gaseous HfCl(NH3), name: amminechlorohafnium | G0W0@ωB97X-D3(BJ)//ωB97X-D3(BJ) (remark: not checked against measurements) | ionisation energy of occupied level 7, counted from the highest, degenerate levels grouped: 19.1 eV | ionisation energy of occupied level 8, counted from the highest, degenerate levels grouped: 23.3 eV | ionisation energy of occupied level 9, counted from the highest, degenerate levels grouped: 30.1 eV | ionisation energy of occupied level 10, counted from the highest, degenerate levels grouped: 39.4 eV
aqueous cleavage of the Si-O bond of Si(OSi(OH)3)2(OH)-OSi(OH)3 (a cluster model of SiO2) by H3PO4, 3 further explicit waters, etchant at 1 mol/L, associative path | ωB97M-V/SMD//B3LYP-D4 (remark: this method missed its lab check) | Eel(reactant complex) − Eel(separated reactants): -68.5 kJ/mol | electronic energy of the first transition state (Si-O bond formation) relative to the separated reactants: -27.0 kJ/mol | electronic energy of the first intermediate (adduct) relative to the separated reactants: -35.4 kJ/mol | relative electronic energy of TS2 (H transfer, separated reactants as zero): -13.7 kJ/mol | electronic energy of the adduct intermediate IM2 with respect to the separated reactants: -29.0 kJ/mol | electronic energy of the silicon–oxygen bond cleavage transition state (TS3) referenced to the infinitely separated reactants: -28.0 kJ/mol
polar Pca2₁ phase of HfO₂ with 3.12 cat.% Si and 3.12 cat.% Sn, stress-free, one quasi-random Hf30SiSnO64 cell, uniform polarization reversal through the tetragonal structure | HSE06 on r²SCAN+rVV10 geometries (remark: not checked against measurements; the tetragonal structure is distorted) | ferroelectric switching energy barrier: 40.0 meV per formula unit
α-cristobalite SiO₂(101) with a single-silanol density of 4.9 nm⁻², band of the O-H stretch of hydrogen-bonded OH bonded to Si (one mode per cell) at the reacting site after the step Zr-O-H* + Hf(NMe2)4 → Zr-O-Hf(NMe2)3* + HNMe2 (earlier: ZrCl4 binds at O-H and loses Cl as HCl, then H2O replaces the grafted group's Cl with OH, releasing HCl (three times)), 1.6 nm² cell | r²SCAN+rVV10 (remark: not checked against measurements; the product may have lower forms) | IIR per cell (E ⊥ surface): 1200 km/mol
indium gallium oxide (amorphous, 1 In per 2 Ga), O atom (bonded to 1 In and 2 Ga; to 1 In and 3 Ga without the defect; 3.16 Å from the defect) at an O vacancy holding two H (charge +2; as one H on metal and a hydroxyl; the missing O was bonded to 2 Ga; nearest metals Ga at 1.8 Å, Ga at 2.0 Å, Ga at 2.7 Å, In at 3.3 Å and In at 3.5 Å) | r2SCAN meta-GGA (remark: such values missed their lab check; a learned potential made the glass) | ¹⁷O quadrupole coupling C_Q (eQV_zz/h): 3.64 MHz | EFG asymmetry parameter η: 0.86
intermediate in the aqueous cleavage of the Si-O bond of Si(OH)3-OAs(OH)2 (a cluster model of arsenic-doped oxide) by H2PO4⁻, 3 further explicit waters, etchant at 1 mol/L, associative path; at this point: adduct | B3LYP-D4/C-PCM | internuclear distance of the scissile Si–O bond to the leaving group: 1.771 Å
InP (indium monophosphide) (F4̄3m, No. 216), N on P's site at the In core of the 30° Shockley partial, Burgers vector 1/6⟨112⟩, line along ⟨110⟩, glide plane (111), core structure: glide set, with its core atoms paired along the line, one defect per 16.7 Å of line | r2SCAN meta-GGA | shortest interatomic distance to N at the core in charge state 0: 2.19 Å | Loewdin partial charge of the nitrogen atom at the dislocation core, for overall defect charge 0: -0.82 e | distance from the dislocation core center to the most stable site, q = 0: 3.3 Å | ΔV/V (Voronoi) of its most favorable site in the clean core (q = 0): -0.6 %
aqueous conversion of [Pt(SO4)2(H2O)2]²⁻ (square planar, singlet, ligand bound by 2 sulfuryl O) to [Pt(SO4)2]²⁻ (square planar, singlet, ligand bound by 4 sulfuryl O), balanced by liquid water; ligand, in any protonation state: sulfate | r²SCAN-D4/SMD//B3LYP-D4 with no outer waters (remark: not checked against measurements) | change in standard Gibbs free energy at 25 °C: 9.9 kJ/mol
hydroxylated monoclinic HfO2(001), with 7.6 bridging OH per nm², band of the antisymmetric Hf-O stretch of O bonded to three Hf (the 3rd highest in wavenumber of 3 such; one mode per cell) at the reacting site after the step O-H* + O-HfCl3* → (O)2HfCl2* + HCl (earlier: HfCl4 binds at O-H and loses Cl as HCl; one surface proton had also moved), 1.1 nm² cell | DFT (PBEsol) (remark: such values missed their lab check in r2SCAN+rVV10; the product may have lower forms; less sure, as it couples to atoms that were held) | ν̃_harm: 586 cm⁻¹
the reaction SiH3N(CH3)2* → N(CH3)2* + SiH3* on Mo(111) | optB88-vdW//rev-vdW-DF2 (remark: not checked against measurements) | reaction energy for separately adsorbed reactants and products: -1.24 eV
HfF₄ surface with (100) orientation, ligand transfer F* + HI → I* + HF, which hands I to a top Hf atom (originally bonded to 6 F), 1.52 nm² cell | r²SCAN+rVV10 (remark: this method missed its lab check on barriers; a lower path may exist) | intrinsic barrier from the adsorbed state: 0.70 eV | ETS − E_separated reactants: 0.03 eV | reverse activation energy from the adsorbed products: 0.20 eV | effective barrier including desorption, defined as the largest rise from any state to a later state: 1.06 eV
Bi_3/Si(100)-p(2×2), clean, asymmetric dimers, lowest flat-lying form | r²SCAN+rVV10 | closest Bi···Bi contact within the cluster: 3.34 Å | distance to the nearest surface Si atom: 2.69 Å | Σq_Bader over the cluster atoms: 0.20 e | net Hirshfeld spin moment of the cluster: 0.8 μ_B | E_adh, frozen free-cluster reference (positive = bound): 7.71 eV
Zn-doped InAlP₂ (P-4m2, 1.4×10²¹ cm⁻³, 12.5% of Al sites substituted), ordered alloy, periodic array of neutral dopants, at the undoped r2SCAN lattice, no spin-orbit coupling | r2SCAN meta-GGA (remark: not checked against measurements) | doping-induced valence band edge shift (aligned at the host cores): 0.131 eV | Bloch character retained by the valence band edge: 95 % | atom-projected weight of Zn at the valence band edge EV: 2.6 % | ΔE_CBM (doped minus undoped, host cores aligned): 0.125 eV | fraction of spectral weight preserved at the conduction band edge: 98 % | CBM weight on Zn: 1.8 %
gaseous MnBr(CO)3, name: bromotricarbonylmanganese | binary-encounter-Bethe (BEB) theory on G0W0 levels//ωB97X-D3(BJ) (remark: not checked against measurements) | peak electron-impact total ionization cross section (TICS): 16.1 Å² | electron energy at the ionization cross section maximum: 91 eV
Zr(NMe2)4 adsorbed on fluorinated bixbyite Y2O3(111), with 3.1 bridging F per nm², coverage 0.52 per nm², intact | r²SCAN+rVV10 | q_ads (Bader, net): -0.05 e | vacuum level shift ΔE_vac due to adsorption: -0.12 eV
inward diffusion of O at the W(110) surface, the most weakly bound atom of an adsorbed layer of 5.3 O atoms/nm² (3 per cell), with the others left on the surface, from its most stable site on the surface to that up to 2.15 Å deep | BEEF-vdW + harmonic transition-state theory on rescaled rev-vdW-DF2 geometries and vibrations (remark: not checked against measurements; the saddle leads to a state with another adatom moved) | log10 k (k in s⁻¹) at 200 °C: -32.6 | log10 k (k in s⁻¹) at 300 °C: -24.7 | log10 k (k in s⁻¹) at 400 °C: -19.1
NF3 adsorbed on GaN(0001), with OH on three in four of the top Ga atoms and H2O on the rest, coverage 0.95 per nm², intact | ωB97M-V//r²SCAN+rVV10 (remark: not checked against measurements; the slab has an unscreened polarization field; the surface is metastable, as it has a lower form; at best metastable, as a reacted form is lower in r2SCAN+rVV10) | adsorption energy, negative when adsorption is favourable: -0.21 eV
OH adsorbed on the Si-terminated TaSi₂(101̄2) surface pre-covered by 11.8 O nm⁻², 1.53 nm² cell | rev-vdW-DF2 (remark: the surface itself rearranges; the layer rearranges into a lower form than its reference; the layer has a lower arrangement that the search missed) | minimum adsorbate–surface O–Si distance: 1.62 Å | intra-adsorbate O–H bond length: 0.97 Å
indium zinc oxide (amorphous, 1 In per 3 Zn), O atom (bonded to 1 In and 4 Zn; 3.95 Å from the defect) at an O vacancy holding one H (charge -1; as H on metal; the missing O was bonded to 1 In and 3 Zn; nearest metals In at 1.5 Å, Zn at 1.8 Å, Zn at 1.9 Å, Zn at 2.2 Å and In at 3.3 Å) | r2SCAN meta-GGA (remark: not checked against measurements; a learned potential made the glass; it may ionize in a larger cell; metals trap two of the electrons, and in HSE06 such forms are almost never as stable as charge +1; without the cell's charged background, about 0.2 eV higher per unit of positive charge; with the core hole its sign may differ) | O 1s XPS binding energy shift (initial-state approximation) referenced to the mean of all O sites in the defect-free film: -0.17 eV | ΔEB(O 1s, initial state) with respect to the same site in the defect-free cell: -0.10 eV
monoclinic-phase HfO₂(001) capacitor with Ti₃AlC(001) electrodes, O atom (bonded to 3 Hf at 2.01 to 2.12 Å; 2.6 Å from the defect's centre; 3.5 Å into the monoclinic HfO2(001) from the electrode's outer plane) at interstitial O (1.9 Å into the monoclinic HfO2(001) from the electrode's outer plane) in a stack | r²SCAN ΔSCF (remark: atoms' shifts narrowly missed their lab check; one small model of the interface; the stack's own moments are left out) | ΔEB(O 1s) relative to the same atom in the defect-free system: -0.05 eV
reaction cyclo[C(CHC)CCHCHCH]* → cyclo[CCCHCHCH]* + CHC* on Al-terminated Ni2Al3(10-11) | harmonic transition-state theory on r²SCAN+rVV10//rev-vdW-DF2 (remark: the same calculation in rev-vdW-DF2 missed its lab check on barriers) | log10(kf/s⁻¹) at 200 °C: -3.6 | log10(kf/s⁻¹) at 300 °C: -0.7 | log10(kf/s⁻¹) at 400 °C: 1.3 | common logarithm of the rate constant of the back reaction in s⁻¹ per site, at 300 °C and unit coverages: -1.3
GaF₃ in the amorphous phase, reaction Ga* + 3 F* + NH3(g) → Ga vacancy + GaF3(NH3)(g) at a top Ga atom (originally bonded to 5 F), 1.39 nm² cell | HSE06-D3(BJ)//r²SCAN+rVV10 (remark: not checked against measurements; one site of one small amorphous model) | energy of the overall reaction per atom removed: 1.12 eV
hexagonal wurtzite GaN with 8.33% anion-site P doping, stress-free, Ga48P4N44 cell, single domain | DFT-LDA (remark: the same calculation in r2SCAN+rVV10 missed its lab check) | piezoelectric modulus d33: 2.6 pm/V | piezoelectric modulus d31: -1.4 pm/V | piezoelectric modulus d15: -3.1 pm/V | effective thin-film piezoelectric constant d33,f, clamped in plane, along c: 1.97 pm/V
amorphous In-Ga-Zn oxide (In:Ga:Zn = 5:1:6), O atom (bonded to 1 In and 3 Zn; 3.77 Å from the defect) at an O vacancy with one H 2.6 Å away (charge -1; as H on metal; the missing O was bonded to 2 In and 2 Zn; the metals nearest to the vacant site are In at 1.6 Å, In at 1.9 Å, Zn at 2.6 Å, Zn at 2.7 Å and Zn at 2.9 Å) | r2SCAN meta-GGA (remark: not checked against measurements; a learned potential made the glass; it may ionize in a larger cell; metals trap two of the electrons, and in HSE06 such forms are almost never as stable as charge +1; without the cell's charged background, about 0.2 eV higher per unit of positive charge; with the core hole its sign may differ) | O 1s XPS binding energy shift (initial-state approximation) referenced to the mean of all O sites in the defect-free film: -0.30 eV | ΔEB(O 1s, initial state) with respect to the same site in the defect-free cell: 0.15 eV
zinc-blende ZnS (F4̄3m, No. 216), manganese-on-zinc substitution (MnZn), in its lowest form at each charge | DD-r²SCAN (remark: not checked against measurements) | isotropic elastic dipole in charge state 0 (positive for lattice expansion): 2.6 eV
wurtzite AlN (P63mc), S on N's site next to S on N's site, charge -1, spin 1/2, about Cs symmetry, nucleus: Al with 4 N at 1.89 to 1.91 Å, 2.64 Å from the atom with the most spin, mean of 2 alike | DD-PBE0 on HSE06 geometries | ²⁷Al quadrupolar coupling constant: 1.34 MHz | Voronoi spin population of the atom: 0.113 electrons
H-decorated V_O near the interface of amorphous Al₂O₃ on SnO(001), 2.7 Å into the SnO from interface 1 | HISS (remark: one site in one model; shallow levels aren't counted; the passivant doesn't stay bonded at the defect; includes a wider rearrangement of the stack; its depth differs with its charge) | lowest-energy charge state over the entire SnO bandgap: 3 e
Ge(100)-p(2×2) (clean, buckled dimers), surface Ge atom (bonded to 3 Ge, and to Cl of the adsorbate; 0.5 Å below the adsorbate-free surface's top heavy atom) beside the adsorbed product of the step SiCl3* → SiCl2* + Cl* (earlier: Si2Cl6 dissociates at its bond to SiCl3; SiCl3 = trichlorosilyl), coverage 0.78 per nm² | HSE06 ΔSCF on r²SCAN+rVV10 geometries (remark: its lab check passed, but had no case like this; a 3p hole stands in for the 3d one; the product may have lower forms) | binding energy Eb of the germanium 3d5/2 level with respect to the vacuum level of the surface without adsorbates (calibrated to one measured line): 34.33 eV | Ge 3d5/2 BE shift from the substrate signal: 0.51 eV
reaction Ru(chd)(CO)* → Ru(chd)* + CO* on Ru/Si-terminated CsCl-type RuSi(110) precovered with 14.4 Si per nm², 0.97 nm² cell, chd: 1,3-cyclohexadiene | optB88-vdW//rev-vdW-DF2 (remark: the same calculation in rev-vdW-DF2 missed its lab check on clean surfaces' barriers; the surface itself rearranges; an adsorbed state may be short-lived; the saddle has no imaginary mode on a rigid slab) | activation energy of the reverse reaction from the separately adsorbed products: 1.01 eV
V₂N (divanadium nitride) (P3̄1m, No. 162), cadmium-on-nitrogen substitution (Cd(N)), the lowest of the inequivalent sites | RPBE on r²SCAN geometries (remark: not checked against measurements) | solution energy of Cd relative to bulk Cd and N₂: 8.83 eV
HfF₃-NHHf(OH)₃ + H₂O₂ reaction (aq, Hf–N cleavage, O–O retained, cluster model of oxidized Hf nitride surface), 3 further explicit waters, etchant at 1 mol/L, a path on which the metal first binds the new group | ωB97M-V/SMD//B3LYP-D4 (remark: this method missed its lab check; the metal has fewer neighbors than in many solids, so may react far more easily than its film; the metal may hold too few waters; ωB97M-V's barriers on metals are below measured ones; forms with a further bridge, which can be much lower, were left out) | ΔG‡ component at 25 °C from the electronic energy in vacuum: 133.9 kJ/mol | continuum solvation term of the activation Gibbs energy ΔG‡ at 25 °C: -55.3 kJ/mol | zero-point vibrational energy (ZPVE) contribution to the Gibbs energy of activation at 25 °C: -6.1 kJ/mol | thermal enthalpy part of the Gibbs energy barrier at 25 °C: -1.3 kJ/mol | −TΔ‡S (25 °C): 1.9 kJ/mol
SiHCl₃* dissociation to SiHCl₂* + Cl* on the Co/Si termination of CoSi(100), Cl-precovered at 8.5 nm⁻², 1.17 nm² cell | r²SCAN+rVV10//rev-vdW-DF2 (remark: the same calculation in rev-vdW-DF2 missed its lab check on clean surfaces' barriers; the surface itself rearranges; the saddle has no imaginary mode on a rigid slab; the layer rearranges into a higher form than its reference, and a lower one may exist; the slab's lower magnetic state isn't used) | ETS − EIS, with the adsorbed reactant as initial state: 2.65 eV